DFT results

When lanthanum- and gadolinium-doped Pca2_1 ZrO2 with the two dopants on 3.12% and 3.12% of the cation sites respectively and 1.56% of the O sites vacant for charge compensation (cell and ions relaxed to zero stress, single Zr30LaGdO63 SQS cell, single-domain state, 1 along the long axis, 3 along P measured from the fluorite phase) is calculated with r2SCAN+rVV10 (remark: not checked against measurements), the piezoelectric constant d33 is -3.2 pm/V, the piezoelectric constant d31 is -1.7 pm/V, the piezoelectric constant d32 is -4.1 pm/V, the piezoelectric constant d15 is -2.8 pm/V, the piezoelectric constant d24 is 8.2 pm/V and the piezoelectric constant d33,f of a clamped film (along c) is -5.07 pm/V. When ScCl2⁺ formation from gas-phase ScCl2Br (e⁻ + ScCl2Br → ScCl2⁺ + Br + 2e⁻) is calculated with r2SCAN-D4//ωB97X-D3(BJ) (remark: not checked against measurements), the thermochemical threshold energy at 0 K is 11.58 eV. We ran B2GP-PLYP-D3(BJ)//ωB97X-D3(BJ) on the dissociative attachment process e + GeCl4 → Cl⁻ + GeCl3 in the gas phase (remark: not checked against measurements) and found that its thermochemical threshold energy at 0 K is 0.25 eV. When ZrO2:Lu,Ta (6.25 and 6.25 cat%, respectively) in the monoclinic P21/c phase (zero stress, one Zr28Lu2Ta2O64 special quasirandom structure (SQS)) is calculated with r2SCAN+rVV10, the monoclinic angle is 99.1 degrees and the volume per cation site is 34.97 Å³. We ran HSE on Mn on Si's site in 4H-SiC (P63mc) (4H polytype, charge -2, spin 5/2, on the hexagonal site of Si, about C3v symmetry, nucleus: C with 4 Si at 1.88 to 1.90 Å, 3.61 Å from the atom with the most spin, mean of 3 alike) and found that its principal ¹³C hyperfine value (smallest in size) is -0.02 MHz, its principal ¹³C hyperfine value (middle in size) is -0.11 MHz, its principal ¹³C hyperfine value (largest in size) is 1.06 MHz and its core-polarization part of the isotropic ¹³C hyperfine coupling is -0.07 MHz. We ran LAK on r2SCAN geometries on an O atom (bonded to 3 In; 2.59 Å from the defect) at interstitial H (charge -1; as H on metal; nearest metals In at 1.8 Å, Zn at 1.9 Å, In at 2.7 Å, Zn at 2.8 Å and Zn at 3.6 Å) in amorphous 5:1:3 indium-gallium-zinc oxide (remark: such values missed their lab check; a learned potential made the glass; usually not the lowest form at this charge) and found that its quadrupole coupling C_Q of ¹⁷O is 4.59 MHz. We ran LAK on r2SCAN geometries on a Ga atom (bonded to 4 O and 1 H; to 5 O without the defect; 1.79 Å from the defect) at an O vacancy holding one H (charge +1; as H on metal; the missing O was bonded to 3 Ga; nearest metals Ga at 1.8 Å, Ga at 2.0 Å, Ga at 2.3 Å, Zn at 3.2 Å and Ga at 3.3 Å) in non-crystalline Ga-Zn oxide of metal composition Ga:Zn = 2:1 (remark: such values missed their lab check; a learned potential made the glass) and found that its quadrupole coupling C_Q of ⁷¹Ga is 18.0 MHz. We ran r2SCAN+rVV10 on the reaction O-H* + Ti(NMe2)4 → O-Ti(NMe2)3* + HNMe2 (Ti(NMe2)4 = tetrakis(dimethylamido)titanium) at a full inhibitor layer of bis(dimethylamino)dimethylsilane (bound by SiMe2(NMe2)2 + H* → SiC4H12N* + C2H7N; 2.1 per nm²) on amorphous SiO2 with 4.1 OH per nm² (1.45 nm² cell) (remark: an unconfirmed saddle; one patch of a glass that a learned potential made; the slab has a lower form) and found that its Bader charge of the reacting O atom at the transition state is -1.55 e, its Bader charge of the reacting H atom at the transition state is 0.59 e, its Bader charge of the reacting Ti atom at the transition state is 2.06 e and its Bader charge of the reacting N atom at the transition state is -1.23 e. When the reaction N-H* + HfCp(NMe2)3 → N-Hf(C5H5)(NMe2)2* + HNMe2 (HfCp(NMe2)3 = (cyclopentadienyl)tris(dimethylamido)hafnium) at a full inhibitor layer of butylamine (bound by BuNH2 → C4H11N*; 1.7 per nm²) on a-Si3N4 surface bearing 4.3 NH2 groups and 4.3 NH groups per nm² (simulation cell cross-section 1.16 nm²) is calculated with r2SCAN+rVV10 (remark: an unconfirmed saddle; one patch of a glass that a learned potential made; the slab has a lower form), the Bader charge of the reacting H atom at the transition state is 0.48 e and the Bader charge of the reacting Hf atom at the transition state is 2.41 e. We ran optB88-vdW//rev-vdW-DF2 on the reaction SiBr* + H* → HBr* + Si* on Si-terminated TiSi(210) (axes b < c < a) (remark: not checked against measurements) and found that its reaction energy (each species adsorbed separately) is 1.07 eV. When the gas-phase dissociative electron attachment e⁻ + BCl2(NMe2) → BCl2 + NMe2⁻ is calculated with PBE0-D3(BJ)//ωB97X-D3(BJ) (remark: not checked against measurements), the thermochemical threshold energy at 0 K is 4.79 eV. When the reaction Al(CH3)3(g) → Al(CH3)2* + CH3* (dissociative adsorption) at the two atoms of one dimer (bare Si and bare Si) on otherwise Cl-covered Si(001)-2×1 (2.36 nm² cell) is calculated with r2SCAN+rVV10, the length of the new Al-Si bond in the product is 2.50 Å and the length of the new C-Si bond in the product is 1.88 Å. When Si-doped monoclinic HfO2 (P21/c) with 3.12% of cation sites substituted (zero stress, one Hf31SiO64 special quasirandom structure (SQS)) is calculated with r2SCAN+rVV10 (remark: not checked against measurements), the shortest edge of the pseudocubic cell is 5.084 Å, the middle edge of the pseudocubic cell is 5.147 Å and the longest edge of the pseudocubic cell is 5.291 Å. When the reaction Ge2H6(g) → GeH3* + GeH3* (dissociative adsorption) at two bonded surface atoms (bare Ge and bare Ge) on hydrogen-passivated silicon (110) surface outside the reaction site (periodic surface cell, 1.25 nm²) is calculated with rev-vdW-DF2//r2SCAN+rVV10 (remark: r2SCAN+rVV10 missed its lab check on barriers), the activation barrier (from the adsorbed state) is 0.74 eV, the transition-state energy (relative to the separated reactants) is 0.33 eV and the overall barrier (largest rise from any state to a later one) is 0.74 eV. We ran PBEsol + Boltzmann transport with a constant relaxation time on orthorhombic Cu4Y3Ge4 (Immm, no. 71) (structure optimized with r2SCAN, axes chosen so that c > b > a) (remark: the same calculation in r2SCAN missed its lab check on Hall coefficients for a constant mean free path; so anisotropic that a polycrystal's value can lie far from the mean) and found that its ordinary weak-field Hall coefficient at 295 K (negative if electron-like) (field along a) is 6.17 ×10⁻¹⁰ m³/C, its ordinary weak-field Hall coefficient at 295 K (negative if electron-like) (field along b) is 0.266 ×10⁻¹⁰ m³/C, its ordinary weak-field Hall coefficient at 295 K (negative if electron-like) (field along c) is 9.16 ×10⁻¹⁰ m³/C and its ordinary weak-field Hall coefficient at 295 K (negative if electron-like) (averaged over directions) is 5.20 ×10⁻¹⁰ m³/C. When LaRhSn (P-62m) (r2SCAN structure) is calculated with HSE, the ballistic conductance per area (across the (0001) plane) is 0.411 ×10¹⁵ S/m², the ballistic conductance per area (across the (10-10) plane) is 0.356 ×10¹⁵ S/m², the ballistic conductance per area (across the (11-20) plane) is 0.358 ×10¹⁵ S/m² and the ballistic conductance per area (across the (10-11) plane) is 0.388 ×10¹⁵ S/m². When the reaction SiH3CH3(g) → SiH2CH3* + H* (dissociative adsorption; SiH2CH3 goes to the Ga atom and H to the Ge atom) at the two atoms of one dimer (bare Ge and bare Ga) on clean Ge(001)-2×1 (2.56 nm² cell) is calculated with RPBE//r2SCAN+rVV10 (remark: r2SCAN+rVV10 missed its lab check on barriers; one fragment hasn't reached its own site), the activation barrier (from the adsorbed state) is 0.78 eV, the transition-state energy (relative to the separated reactants) is 0.92 eV and the overall barrier (largest rise from any state to a later one) is 0.92 eV. We ran r2SCAN+rVV10 on P42/nmc ZrO2 containing 3.12 cation% Ca, compensating O vacancies on 1.56% and further uncompensated O vacancies on 3.12% of the O sites (zero stress, one Zr31CaO61 special quasirandom structure (SQS)) (remark: not checked against measurements) and found that its shortest edge of the pseudocubic cell is 5.085 Å, its middle edge of the pseudocubic cell is 5.087 Å and its longest edge of the pseudocubic cell is 5.181 Å. We ran r2SCAN ΔSCF on r2SCAN+rVV10 geometries on a surface Rh atom (bonded to 9 Rh, and to O of the adsorbate; level with the adsorbate-free surface's top heavy atom) beside intact adsorbed RuO4 on Rh(111) (clean surface) (adsorption density 1.01 nm⁻²) (remark: its lab check passed, but had no case like this; partly dissociated, with a bond stretched by over 18%; at best metastable, as a reacted form is lower) and found that its core-level Rh 3d5/2 binding energy (from the Fermi level, calibrated to one measured line) is 306.78 eV, its core-level Rh 3d5/2 binding-energy shift (relative to the substrate's own line) is -0.44 eV, its initial-state part of the Rh 3d5/2 shift (relative to the substrate's own line) is -0.44 eV and its final-state (screening) part of the Rh 3d5/2 shift (relative to the substrate's own line) is 0.00 eV. We ran r2SCAN-D4/SMD//B3LYP-D4 with 12 explicit outer waters on the reaction [In(H2O)6]³⁺ + C2H3O2⁻ ⇌ [In(C2H3O2)(H2O)5]²⁺ + H2O in aqueous solution (ligand, in any protonation state: acetate) (remark: the same calculation in ωB97M-V/SMD missed its lab check; the method's mean absolute error on like measurements is 1.9 log units) and found that its log10 of the binding constant at 25 °C is 5.1. We ran HSE06-D3(BJ)//r2SCAN+rVV10 on the reaction Al* + 3 F* + Hacac(g) → Al vacancy + AlF2(acac)(g) + HF(g) at a top Al atom (originally bonded to 5 F) on (11-20)-oriented α-AlF3 (1.39 nm^2 surface supercell) (remark: r2SCAN+rVV10 missed its lab check on which materials etch) and found that its overall reaction energy per atom removed is 2.72 eV. When the reaction cyclo[C(C(CH2)2)CH(O)CHC(CH2)CHCH]* → cyclo[C(C(CH2)2)CH(O)CHC(CH)CHCH]* + H* on Ru(0001) is calculated with r2SCAN+rVV10//rev-vdW-DF2 (remark: not checked against measurements), the reaction energy (each species adsorbed separately) is 0.36 eV. We ran HSE06 on r2SCAN geometries on an O atom (bonded to 1 In, 1 Ga and 1 Zn at 1.83 to 2.06 Å) in low-density a-InGaZnO4 model with ρ = 5.53 g·cm⁻³ (melt-quench model no. 3, without defects) (remark: such values missed their lab check; a learned potential made the glass) and found that its quadrupole coupling C_Q of ¹⁷O is 5.69 MHz. When paired Al and Re vacancies in orthorhombic ReAl6 (Cmcm, no. 63) is calculated with RPBE + transition-state theory with r2SCAN vibrations (remark: the same calculation in r2SCAN missed its lab check on diffusion in compounds; a lower path may exist; may depend on the cell's size), the log10 of the defect's own diffusion coefficient in cm²/s at 300 °C (along b) is -30.5.